First-principles data

Al_Ga defect near the interface between amorphous Al2O3 and the amorphous InGa3Zn2O8 beneath it (d = 2.1 Å from interface 1 into a-InGa3Zn2O8, local coordination 4 × O) was studied in TASK (remark: one site in one model; shallow levels aren't counted), where its stable charge across the gap of amorphous InGa3Zn2O8 equals 0.00 e.